Computed values

tetragonal Ba₂Ag₄InSi₃ (P4̄m2) by PET-OMAD-S (machine-learned potential) => bulk modulus 66 GPa